First-principles data

According to r2SCAN meta-GGA, RbBaTa₂Nb₃O₉ [P4mm, #99] has a mass density of 7.93 g cm⁻³, a signed distance to the hull of all other phases (positive above) of 29 meV/atom, an atomisation energy per atom of 6.68 eV/atom and a D(EF) of 0.20 per eV per atom.
According to r2SCAN+rVV10, K₂MoO₄ (potassium orthomolybdate) [C2/m, #12] has a shear modulus of 11 GPa and a Young's modulus of elasticity of 31 GPa.
At the r2SCAN meta-GGA level, Mn₂Pt₂SbSe [P4̄m2, #115] shows a K0 of 112 GPa.
At the band alignment (HSE06, as a correction to r2SCAN+rVV10) level, a (001)-oriented BaSrCdMoO₆ surface [P2₁, #4] (against: GaAs) (remark: from the mean of two faces 2.3 eV apart; about 1.6 eV less on a face of like energy) shows a conduction-band discontinuity with respect to GaAs (HSE06 hybrid functional, lowest-energy surface) of 1.73 eV.
According to HSE06 hybrid DFT, Sr2Nb2SiO7 [Pca21] has a computed minimum direct band gap of 2.02 eV.
At the r2SCAN meta-GGA level, Cu₂InAlO₄ [P2/c, #13] shows a shear modulus of 60 GPa and a Young's modulus of elasticity of 160 GPa.
According to r2SCAN+rVV10, RhSiTe [P2₁/c, #14] has an enthalpy of formation of -0.56 eV/atom.
According to r2SCAN+rVV10, a (001)-oriented KPdVO₄ surface [P4/n, #85] has a γ_surf of 0.18 J/m2.
According to r2SCAN meta-GGA, Ca₂PbZrSi₂O₁₀ [P1̄, #2] has an average volume per atom of 12.9 A^3/atom.
According to r2SCAN+D4, BS [P-62c] has a sliding energy barrier of 0.04 meV Å⁻² and a sliding energy barrier (higher value if there are two interlayer gaps) of 0.04 meV Å⁻².
At the r2SCAN meta-GGA level, ThPt₅Si [P4/mmm, #123] shows an enthalpy of formation of -0.97 eV/atom.
According to r2SCAN meta-GGA, KSc3Ta2W2O16 [P2/c] has a mass density of 6.46 g cm⁻³, a signed distance to the hull of all other phases (positive above) of 13 meV/atom and an atomisation energy per atom of 6.85 eV/atom.
At the HSEsol level, Au₇In₈Se₁₆I [Pmm2, #25] shows a mass density of 6.63 g cm⁻³.
According to r2SCAN meta-GGA, a (121)-oriented Zr₆RuO surface [P1̄, #2] has a work function φ of 3.86 eV.
At the r2SCAN meta-GGA level, Sc₄N₃ [R3̄m, #166] shows an enthalpy of formation of -1.88 eV/atom.
According to r2SCAN meta-GGA, a (111)-oriented MgCu₃ surface [Pm3̄m, #221] (remark: on (111), C next to Cu, O to Cu and Mg) has an Ea(CO₂(g) dissociative adsorption, r2SCAN) of 0.11 eV, an Ea(CO₂* dissociation, r2SCAN) of 0.94 eV, a r2SCAN transition-state energy for CO₂ dissociation of 0.11 eV and a r²SCAN co-adsorption energy of adjacent CO₂ fragments of -0.31 eV.